First-principles data

With r²SCAN, we obtain for SC16 gallium(III) arsenide (at T = 600 K) a κ_lat of 6.7 W m-1 K-1, a lattice contribution to thermal conductivity in the isotopically pure limit of 6.7 W m-1 K-1, a lattice thermal conductivity of a polycrystal with 100 nm grains of 3.7 W m-1 K-1, a lattice thermal diffusivity of 3.5 mm²/s, a constant-volume heat capacity of 1.93 MJ/(m³ K) and an anharmonic phonon linewidth as a percentage of phonon frequency (weighted by heat capacity) of 1.8. Calculations on monoclinic cesium trichlorostannate in P21/c with r²SCAN and r²SCAN+rVV10 yield a high-frequency dielectric constant ε∞ of 3.34, a lattice contribution to the permittivity ε_latt of 4.66, a refr. index of 1.83, a birefringence of 0.179, a reflectance in the transparent region below the gap of 0.086 and an electronic polarizability of 17.3 Å³ per formula unit. With r²SCAN+SOC, we obtain for electrons in Ge7Si25 in P1 (remark: The undoped crystal's own electrons and holes change the coefficient by 10 μV/K or more up to 10¹⁹ per cm³ at 900 K, and the second set's often at heavier doping and lower temperature too. Those values hang on the gap, and on giving electrons and holes the same relaxation time. r2SCAN usually makes a gap too narrow. HSE06 gives these bands a gap of 1.04 eV) a Seebeck coefficient at room temperature and a carrier concentration of 1e+18 cm⁻³ of -501 μV/K, a Seebeck coefficient at room temperature and a carrier concentration of 1e+19 cm⁻³ of -306 μV/K, a Seebeck coefficient at room temperature and a carrier concentration of 1e+20 cm⁻³ of -133 μV/K and a Seebeck coefficient at room temperature and a carrier concentration of 1e+21 cm⁻³ of -36 μV/K. Calculations on MnTa2O6 in Pbcn with r²SCAN+U yield a 1D u_rms(Mn) at 0 K of 0.043 Å, a 1D u_rms(Ta) at 0 K of 0.027 Å and a 1D u_rms(O) at 0 K of 0.054 Å. Calculations on Al2Se3 in Imm2 with r²SCAN+rVV10 yield an average Al vibrational frequency ωav of 313 1/cm and an average Se vibrational frequency ωav of 146 1/cm. With r²SCAN, we obtain for HgZnS2 in I-42d (at 300 K) a 50% thermal conductivity accumulation frequency at 100 nm grain size of 48 1/cm and a 90% thermal conductivity accumulation frequency at 100 nm grain size of 133 1/cm. With r²SCAN, we obtain for CuCrTeO6 in P42nm (at T = 600 K) a κph ∥ a of 5.4 W m-1 K-1, a b-axis lattice thermal conductivity of 5.4 W m-1 K-1 and a lattice thermal conductivity κl in the c direction of 6.3 W m-1 K-1. Calculations on MnIn2AlS6 in C2/c with r²SCAN yield a phonon free energy at 50 K of 39 meV atom⁻¹, a phonon free energy at 100 K of 36 meV atom⁻¹, a phonon free energy at 200 K of 20 meV atom⁻¹, a phonon free energy at 298 K of -6 meV atom⁻¹, a phonon free energy at 600 K of -128 meV atom⁻¹ and a phonon free energy at 1000 K of -348 meV atom⁻¹. With r²SCAN+rVV10, we obtain for In7AlAs8 in F-43m a mass-specific heat capacity at room temperature of 0.264 J/(g K). With r²SCAN, we obtain for Ba2ScO3F in I4mm an elastic stiffness constant C11 of 171 GPa, an elastic stiffness constant C12 of 63.8 GPa, an elastic stiffness constant C13 of 60.3 GPa, an elastic stiffness constant C33 of 145 GPa, an elastic stiffness constant C44 of 35.0 GPa and an elastic stiffness constant C66 of 67.1 GPa. Calculations on Ag2MgSiTe4 in I-42m with r²SCAN and r²SCAN+rVV10 (remark: signs depend on the cell's orientation) yield an electro-optic tensor element r63 of 5.30 pm/V and an electro-optic tensor element r41 of 4.82 pm/V. Calculations on LaPdTl in P-62m with r²SCAN yield a phonon free energy at 50 K of 14 meV atom⁻¹, a phonon free energy at 100 K of 5 meV atom⁻¹, a phonon free energy at 200 K of -28 meV atom⁻¹, a phonon free energy at 298 K of -73 meV atom⁻¹, a phonon free energy at 600 K of -256 meV atom⁻¹ and a phonon free energy at 1000 K of -560 meV atom⁻¹. Calculations on valence-band holes in Sr3Al2Ge4 in C2/m with r²SCAN+SOC (remark: The undoped crystal's own electrons and holes change the coefficient by 10 μV/K or more up to 10¹⁹ per cm³ at 300 K, up to 10²⁰ at 600 K and up to 10²⁰ at 900 K, and the second set's often at heavier doping and lower temperature too. Those values, of which some even have their sign reversed, hang on the overlap, and on giving electrons and holes the same relaxation time. r2SCAN can close a real gap. HSE06 gives these bands no gap) yield a Seebeck coefficient at 600 K and a carrier concentration of 1e+18 cm⁻³ of -4 μV/K, a Seebeck coefficient at 600 K and a carrier concentration of 1e+19 cm⁻³ of 10 μV/K, a Seebeck coefficient at 600 K and a carrier concentration of 1e+20 cm⁻³ of 86 μV/K and a Seebeck coefficient at 600 K and a carrier concentration of 1e+21 cm⁻³ of 56 μV/K. With r²SCAN, we obtain for Er2Zn(SO4)2(TeO3)2 in P-1 a high-frequency dielectric constant ε∞ of 3.31, a lattice contribution to the permittivity ε_latt of 5.99, a refr. index of 1.82, a birefringence of 0.104, a reflectance in the transparent region below the gap of 0.085 and an electronic polarizability of 29.1 Å³ per formula unit. Calculations on Ir2Al9 in P21/c (at 300 K) with r²SCAN (remark: metallic, and in good metals electrons carry most of the heat; the lattice part leaves out scattering by electrons, so may be too high) yield a κ_lat of 2.2 W m-1 K-1, a lattice contribution to thermal conductivity in the isotopically pure limit of 2.2 W m-1 K-1, a lattice thermal conductivity of a polycrystal with 100 nm grains of 1.7 W m-1 K-1, a lattice thermal diffusivity of 0.95 mm²/s, a constant-volume heat capacity of 2.29 MJ/(m³ K) and an anharmonic phonon linewidth as a percentage of phonon frequency (weighted by heat capacity) of 3.7. With r²SCAN, we obtain for TaO(PO4) in P4/n (at 300 K) a κph ∥ a of 12 W m-1 K-1, a b-axis lattice thermal conductivity of 12 W m-1 K-1 and a lattice thermal conductivity κl in the c direction of 8.9 W m-1 K-1.